Simulation summary

With PBE+D3(BJ), we obtain for tin tetraiodide (P2/c) a d_avg (I site to first-shell neighbours) of 2.919 Å.